DFT results

HfO2/SiO2/strained-Si0.75Ge0.25(001) stack (Si in-plane lattice parameter), added O atom (bonded to 1 H at 0.96 Å and 1 Si at 1.63 Å with an angle of 117°; 0.9 Å into the amorphous SiO2 from the Si0.75Ge0.25/SiO2 interface at the channel's lower face) at a Si dangling bond (backed by two Ge and one O) with added OH (charge 0; 0.4 Å into the amorphous SiO2 from the Si0.75Ge0.25/SiO2 interface at the channel's lower face) in a stack
functional: HSE06 ΔSCF
remark: atoms' shifts narrowly missed their lab check; one small model of the interface; the alloy is an ordered stand-in
O 1s core-electron binding energy (CEBE) minus its mean inside the amorphous SiO2 on the channel's top face without the defect: -0.42 eV

anatase TiO2 (I41/amd), Mg on Ti's site next to Y on Ti's site, charge -1, atom: O with 1 O at 1.49 Å, 1 Mg at 1.98 Å, 1 Ti at 2.02 Å and 1 Y at 2.25 Å, 2.0 Å from the defect
functional: HSE06 ΔSCF on r2SCAN geometries
remark: such values missed their lab check
O 1s core-level shift (CLS) referenced to the ideal bulk crystal: 2.47 eV

amorphous oxide with a metal composition of In:Ga:Zn = 1:1:2, O atom (neighbours Zn at 1.88 Å (which has 4 O), Zn at 1.88 Å (4 O), Zn at 1.94 Å (4 O); 3.63 Å from the defect) at an O vacancy with one H 4.8 Å away (charge -1; as H on metal; the missing O was bonded to 1 In and 2 Zn; the metals nearest to the vacant site are In at 1.4 Å, Zn at 2.0 Å, Zn at 2.5 Å, Zn at 3.1 Å and Zn at 3.3 Å)
functional: r2SCAN ΔSCF
remark: not checked against measurements; a learned potential made the glass; metals trap two of the electrons, and in HSE06 such forms are almost never as stable as charge +1; without the cell's charged background, about 0.2 eV higher per unit of positive charge
ΔE_B(O 1s) with respect to the pristine-film O average: -1.07 eV

amorphous oxide with a metal composition of In:Ga:Zn = 1:2:1, O atom (of a hydroxyl; neighbours Ga at 1.93 Å (which has 4 O), Zn at 1.98 Å (4 O), In at 2.43 Å (6 O); H at 0.985 Å; 0.99 Å from the defect) at an O vacancy holding two H (charge +2; as one H on metal and a hydroxyl; the missing O was bonded to 2 Ga and 1 Zn; nearest metals Ga at 1.6 Å, Zn at 2.7 Å, Ga at 2.8 Å, Ga at 2.8 Å and Ga at 3.1 Å)
functional: r2SCAN ΔSCF
remark: a learned potential made the glass; without the cell's charged background, about 0.2 eV higher per unit of positive charge
ΔE_B(O 1s) with respect to the pristine-film O average: 1.85 eV

SiO2/Si3N4 stack, O atom (bonded to 1 Si at 1.66 Å and 1 As at 1.80 Å with an angle of 115°; bonded to the added As; 1.0 Å into the amorphous Si3N4 from the interface) at a Si dangling bond (backed by two N and one O) with As in place of the Si (charge 0; 0.4 Å into the amorphous Si3N4 from the interface) in a stack
functional: HSE06 ΔSCF
remark: atoms' shifts narrowly missed their lab check; one small model of the interface
O 1s core-level shift (CLS) referenced to the same atom in the defect-free cell: -0.59 eV

amorphous In-Zn oxide (In:Zn = 5:1), O atom (neighbours In at 2.11 Å (which has 5 O), In at 2.12 Å (5 O), In at 2.23 Å (6 O), In at 2.27 Å (6 O); 3.8 Å from the defect) at an O vacancy (charge +2; the missing O was bonded to 3 In; nearest metals In at 1.9 Å, In at 2.1 Å, In at 3.0 Å, In at 3.6 Å and In at 3.7 Å)
functional: r2SCAN ΔSCF
remark: not checked against measurements; a learned potential made the glass; includes a lasting rearrangement of the glass; without the cell's charged background, about 0.2 eV higher per unit of positive charge
ΔE_B(O 1s) with respect to the pristine-film O average: -0.10 eV

α-cristobalite SiO2(101) with 4.9 single silanols per nm², O atom (in CHMnO2; bonded to C; accepting an H bond from O) of the adsorbed product of the step O-Mn(EtCp)* + HCOOH → O-Mn(O2CH)* + EtCpH (earlier: Mn(EtCp)2 binds at O-H and loses EtCp as EtCpH), coverage 0.61 per nm²
functional: r2SCAN ΔSCF on r2SCAN+rVV10 geometries
remark: not checked against measurements; the product may have lower forms
O 1s core-level shift (CLS) from the line of O bound to C in gas-phase HCOOH: -1.13 eV
ΔBE_initial(O 1s) vs. O bonded to C in HCOOH(g): 0.15 eV
final-state contribution to the O 1s core-level shift relative to O bonded to C in gas-phase HCOOH: -1.28 eV

clean GaAs(110), O atom (bonded to 2 H, and to Ga of the surface) of intact adsorbed H2O, coverage 0.74 per nm²
functional: r2SCAN ΔSCF on r2SCAN+rVV10 geometries
remark: not checked against measurements
ΔBE(O 1s) vs. gas-phase H2O (reference O bonded to 2 H): -1.31 eV
initial-state term of ΔE_B(O 1s) relative to O attached to 2 H in H2O gas: 2.18 eV
screening term in ΔE_B(O 1s) relative to O bound to 2 H in H2O(g): -3.49 eV

Al2O3 on Al0.25Ga0.75N(0001), O atom (bonded to 2 Al at 1.82 to 1.84 Å and 1 Ga at 1.91 Å; 3.7 Å from the defect's centre; 0.9 Å into the amorphous Al2O3 from the interface at the Ga face (0001) of Al0.25Ga0.75N) at interstitial H (charge +1; 0.7 Å into the amorphous Al2O3 from the interface at the Ga face (0001) of Al0.25Ga0.75N) in a stack
functional: PBEsol ΔSCF on HSE06 geometries
remark: atoms' shifts narrowly missed their lab check; one small model of the interface; the glass has partly ordered; a bond of the stack has broken
O 1s core-level shift with respect to the mean binding energy in the interior of a-Al2O3 without the defect: 0.42 eV
initial-state O 1s CLS vs. the mean line of the defect-free a-Al2O3 interior: 0.84 eV
final-state term in ΔE_B(O 1s), taking the interior mean of the defect-free amorphous Al2O3 as zero: -0.42 eV

SiO2/Si(110) interface, O atom (bonded to 2 Si at 1.60 to 1.65 Å with an angle of 159°; 2.9 Å from the defect's centre; 0.4 Å into the amorphous SiO2 from the interface) at interstitial H (charge -1; 1.1 Å into the amorphous SiO2 from the interface) in a stack
functional: HSE06 ΔSCF
remark: atoms' shifts narrowly missed their lab check; one small model of the interface
O 1s core-level shift with respect to the mean binding energy in the interior of a-SiO2 without the defect: -1.48 eV

amorphous oxide with a metal composition of In:Ga:Zn = 3:2:1, O atom (neighbours In at 2.18 Å (which has 5 O), In at 2.26 Å (6 O), In at 2.28 Å (6 O), In at 2.32 Å (5 O); 2.53 Å from the defect) at an O vacancy (charge +2; the missing O was bonded to 4 In; nearest metals In at 2.3 Å, In at 2.4 Å, In at 2.6 Å, In at 2.7 Å and Ga at 3.3 Å)
functional: r2SCAN ΔSCF
remark: not checked against measurements; a learned potential made the glass; the structure isn't a minimum in HSE06; without the cell's charged background, about 0.2 eV higher per unit of positive charge
ΔE_B(O 1s) with respect to the pristine-film O average: -0.25 eV

monoclinic ZrO2 (P21/c), Nb on Zr's site next to a vacancy of Zr, charge -3, atom: O with 1 Nb at 1.86 Å and 1 Zr at 2.03 Å, 1.9 Å from the defect
functional: HSE06 ΔSCF on r2SCAN geometries
remark: such values missed their lab check
O 1s BE shift referenced to the same crystallographic site in the pristine host: -0.64 eV
O 1s core-level binding energy shift relative to the average over O sites in the perfect crystal: -0.89 eV